* amorphous In-Ga-Zn oxide (In:Ga:Zn = 2:1:2), In atom (bonded to 6 O at 2.06 to 2.44 Å), defect-free, quenched sample 7: HSE06 on r²SCAN geometries (remark: such values missed their lab check, which had only other elements; a learned potential made the glass) ¹¹⁵In C_Q 247 MHz
* Al(CH3)2 adsorbed on Al-terminated Al3Ti(110) precovered with 17.1 Al per nm², 1.4 nm² cell: r²SCAN+rVV10//rev-vdW-DF2 (remark: the same calculation in rev-vdW-DF2 missed its lab check on clean surfaces; an adsorbed state may be short-lived) change in adsorption energy relative to the clean surface (positive = weaker binding) 0.27 eV
* zinc-blende Si$_{0.5}$Ge$_{0.5}$, Si-site Ta, an ordered alloy, charge -1, spin 1, about Td symmetry, nucleus: Si with 4 Ge at 2.40 Å, 6.8 Å from the atom with the most spin, mean of 12 alike: r²SCAN on HSE06 geometries (remark: the isotropic part lacks core polarization) A$_{iso}$(²⁹Si) -1.06 MHz, b(²⁹Si) (A∥ = a + 2b) -0.05 MHz
* hydroxylated hexagonal La$_{2}$O$_{3}$(0001) at a coverage of 10.0 OH per nm², reaction O-H* + TiCl4 → O-TiCl3* + HCl (first ligand exchange), surface supercell of 1.20 nm²: HSE06-D3(BJ)//r²SCAN+rVV10 (remark: not checked against measurements) net reaction energy including product desorption, from separated reactants to separated products -1.85 eV, energy of the separated products relative to the separated reactants, at the best site found -2.78 eV, pre-desorption reaction energy, from separated reactants to adsorbed products -2.02 eV, desorption energy of the volatile product 0.17 eV
* Mo in Im$\bar{3}$m, cubic, ordered Si-for-Mo substitution (1 per 16 Mo sites), Mo$_{15}$Si (Pm-3m), neutral cell, [100] uniaxial tension with lateral and shear stresses relaxed: DFT-r2SCAN (remark: not checked against measurements; earlier instabilities weren't tested) theoretical tensile strength, taken at the first true-stress peak 26.3 GPa, engineering strain at the peak of the tensile stress–strain curve 12.5 %, relative change in theoretical tensile strength σ$_{th}$ vs. the pure host -16.8 %
* polar orthorhombic (Pca21) HfO2 with Ca on 3.12% of the cation sites, compensating vacancies on 1.56% of the O sites and uncompensated vacancies on 1.56% of the O sites, stress-free, one quasi-random Hf31CaO62 cell: r²SCAN+rVV10 theoretical density 10.269 g/cm^3, effective IR-active phonon frequency 309 cm^-1
* gaseous As(tBu), name: (tert-butyl)arsenic: G0W0@ωB97X-D3(BJ)//ωB97X-D3(BJ) (remark: not checked against measurements) binding energy of occupied level 13 counted down from the HOMO, degenerate levels counted once 19.8 eV, binding energy of occupied level 14 counted down from the HOMO, degenerate levels counted once 22.5 eV, binding energy of occupied level 15 counted down from the HOMO, degenerate levels counted once 25.5 eV
* amorphous In-Zn oxide (In:Zn = 1:1), In atom (bonded to 5 O; 3.28 Å from the defect) at an O vacancy (charge +2; the missing O was bonded to 2 In and 2 Zn; nearest metals Zn at 2.1 Å, Zn at 2.2 Å, In at 2.3 Å, In at 2.8 Å and In at 3.3 Å): DFT-r2SCAN (remark: not checked against measurements; a learned potential made the glass; without the cell's charged background, about 0.2 eV higher per unit of positive charge; with the core hole its sign may differ) initial-state chemical shift of the In 1s binding energy from its mean in the defect-free film 0.36 eV, initial-state In 1s core-level binding energy shift relative to the same atom in the defect-free structure 0.15 eV
* orthorhombic TiSi$_{2}$ in Fddd, orthorhombic, random substitution of silicon by argon, 4% of Si sites, equivalent to 2.9 per 100 total lattice sites: DFT-PBEsol r.m.s. atomic displacement √⟨u²⟩ relative to the lattice sites 0.11 Å, ε$_{max}$, largest principal strain against the volume-matched perfect crystal, in any cell, ±2 pp 0.2 %
* β-Si$_{3}$N$_{4}$, Si-site Pd, charge 0, spin 1, about C1 symmetry, nucleus: Pd with 4 N at 1.88 to 2.05 Å, part of the defect and with the most spin: PBEsol on HSE06 geometries (remark: the ground state is unsure) local spin population from Voronoi analysis 0.759 electrons
* an O vacancy with added F near the interface of SiO2 on Si(001) (model 3), 5.6 Å into the amorphous SiO2 from interface 1: DFT-HSE06 (remark: one site in one model) total spin magnetization in charge state 0 1 μB, d$_{min}$ of the F atom (bond to Si, q = 0) 1.583 Å, partial charge of the fluorine atom from intrinsic atomic orbitals, charge state 0 -0.53 e, largest atomic Hirshfeld spin population, on Si, charge state 0 0.65 μB
* amorphous Ga2O3, Ga atom (bonded to 4 O; 2.99 Å from the defect) at interstitial H (charge -1; as H on metal; nearest metals Ga at 1.6 Å, Ga at 2.5 Å, Ga at 3.0 Å, Ga at 3.2 Å and Ga at 3.3 Å): DFT-r2SCAN (remark: such values missed their lab check; a learned potential made the glass; usually not the lowest form at this charge; includes a lasting rearrangement of the glass) ⁷¹Ga C_Q 12.9 MHz, quadrupolar asymmetry parameter η$_{Q}$ 0.89
* a bilayer of SnSSe (Se-Sn-S from the bottom) on ZrSe2 in AbC AbC stacking, sites lettered from the bottom, anions in capitals, strained to a common lattice: r²SCAN+rVV10 (remark: not checked against measurements) VBM at Γ relative to the vacuum level above -6.222 eV, contribution of layer 1 from the bottom to the valence band maximum 99 %, contribution of layer 2 from the bottom to the valence band maximum 1 %, conduction band edge at M with respect to the vacuum level above the slab -5.563 eV, wavefunction weight on layer 1 from the bottom at the conduction band edge E$_{c}$ 70 %, wavefunction weight on layer 2 from the bottom at the conduction band edge E$_{c}$ 30 %
* diffusion of the pair of substitutional W and a vacancy on Si sites along the Σ5 (310)[001] symmetric tilt grain boundary in fluorite NiSi2: DFT-r2SCAN (remark: not checked against measurements; the defect's lowest form includes an antisite, and might come apart; a lower path may exist) [001] migration barrier 2.14 eV, [1$\bar{3}$0] migration barrier 2.59 eV, excess migration barrier over bulk for the easiest direction -0.34 eV, migration barrier in the easiest direction minus the bulk's, plus the segregation energy -0.68 eV
* amorphous HfO$_{2}$ surface with an initial OH density of 6.7 nm⁻², after uptake of 0.8 HF nm⁻², removal of one surface atom as H2O(g), cell area 1.20 nm²: HSE06//r²SCAN+rVV10 (remark: not checked against measurements; a rebuilt layer, which a real surface needn't reach; an upper bound; one patch of a glass that a learned potential made) removal energy at the easiest site found, with any ligands taken from the surface 1.19 eV
* gallium vacancy near the interface of HfO$_{2}$ with the (110) surface of GaAs, interface 2 (lower GaAs (110) vs HfO$_{2}$), 3.3 Å into GaAs, site with 4 As bonds: DFT-HSE06 (remark: one site in one model; one charge is only metastable; the defect moves or rebonds away from this site; includes a wider rearrangement of the stack; not converged with the cell's size; this method missed its lab check; includes rebonding) E$_{T}$,vert(+2→+1) − E$_{V}$(GaAs) 0.54 eV, E(q = +1, geometry of q = +2) − E(q = +1, relaxed geometry) 0.73 eV, total mass-weighted displacement, +2/+1 27.1 amu^½ Å
* amorphous SiO$_{2}$ surface with F at an areal density of 4.1 atoms/nm², surface O atom (bonded to Si, and to O of the adsorbate; 2.0 Å below the adsorbate-free surface's top heavy atom) beside adsorbed atomic O, θ = 0.69 nm⁻²: HSE06 ΔSCF on r²SCAN+rVV10 geometries (remark: its lab check passed, but had no case like this; one small patch, and a learned potential made the glass; the surface is metastable, as it has a lower form; a bond of the surface opens; less sure, as electrons probably drifted into a level that the hole pulls down) O 1s core-level binding energy (CLBE, from the surface's pre-adsorption vacuum level, aligned to one measured peak) 539.72 eV, oxygen 1s core-electron binding energy shift (ΔCEBE) from the same level in the substrate 0.91 eV
* Ge(111) with one H on each top Ge atom, etch step (*Ge)2GeI2 → the surface without it + GeI2(g) (GeI2 leaving; once the site has reacted with 1 HI), cell area 1.25 nm²: HSE06-D3(BJ)//r²SCAN+rVV10 (remark: r2SCAN+rVV10 missed its lab check on desorption) overall reaction energy to the desorbed products 2.55 eV
* F diffusion along the coincidence interface of Rh(111) with bcc Ta(110), matched at 6:5 surface cells, rotated by 19.5°, Ta strained by -0.4% and -2.4%: RPBE (remark: the same calculation in r2SCAN missed its lab check; an idealized interface; the defect probably lies lower away from the interface) Q along [$\bar{1}$01] (formation + migration) 0.61 eV
* the reaction IrCp(CO)2* + O* → Ir(cyclo[CCHCHCHCH])(CO)2* + OH* on Ir(111) precovered with 7.4 O per nm², 1.61 nm² cell: harmonic transition-state theory on optB88-vdW//rev-vdW-DF2 (remark: the same calculation in rev-vdW-DF2 missed its lab check on clean surfaces' barriers; may be too fast, as any rise to the separated fragments isn't counted) log10 k$_{fwd}$ (s⁻¹ per site, unit coverages) at 200 °C -5.4, log10 k$_{fwd}$ (s⁻¹ per site, unit coverages) at 300 °C -2.2, log10 k$_{fwd}$ (s⁻¹ per site, unit coverages) at 400 °C 0.0
* amorphous indium-zinc oxide (2:1 In:Zn), O atom (bonded to 2 In and 2 Zn at 1.99 to 2.22 Å), non-defective cell, melt-quench realization 4: DFT-r2SCAN (remark: such values missed their lab check; a learned potential made the glass) ¹⁷O C_Q 2.08 MHz, quadrupolar asymmetry parameter η$_{Q}$ 0.86
* substrate-free Hf$_{0.5}$Zr$_{0.5}$O$_{2}$ film with a thickness of 6 cation layers, cut parallel to the (010) plane of the polar Pca21 crystal, polarization along c, Hf and Zr in alternating planes, 2×1 cell, clean surfaces, 2 La substituting for Hf and 1 O vacancy per 53 Å² cell, dopants in the central layers: PBEsol on r²SCAN+rVV10 geometries (remark: not checked against measurements; the doped film is only metastable) E$_{sol}$ (from h-La$_{2}$O$_{3}$, releasing m-HfO$_{2}$) -0.030 eV per La, abs. change in face-to-face E$_{vac}$ offset (doped vs. undoped) 0.59 eV
* bare AlN(10-10), Si atom (bonded to 3 Cl and Si; one of 2 alike) of intact adsorbed Si2Cl6, coverage 1.08 per nm²: r²SCAN ΔSCF on r²SCAN+rVV10 geometries (remark: not checked against measurements; at best metastable, as a reacted form is lower; less sure, as electrons probably drifted into a level that the hole pulls down) Si 2p3/2 XPS chemical shift referenced to the Si atom bonded to Si and 3 Cl in the free Si$_{2}$Cl$_{6}$ molecule -0.41 eV, ΔBE_final-state(Si 2p3/2) vs. Si bonded to 3 Cl and Si in Si$_{2}$Cl$_{6}$(g) -1.38 eV
* bare Co(0001), surface Co atom (bonded to 9 Co, and to F of the adsorbate; level with the adsorbate-free surface's top heavy atom; one of 6 alike) beside the adsorbed product of the step WF5* → WF4* + F* (earlier: WF6 dissociates at its bond to F), coverage 1.19 per nm²: PBEsol ΔSCF on r²SCAN+rVV10 geometries (remark: its lab check passed, but had no case like this; its calibration, in a metal, may not carry over; the product may have lower forms; about the mean of a spin-split line) BE(Co 2p3/2) relative to the Fermi edge with single-line experimental calibration 778.14 eV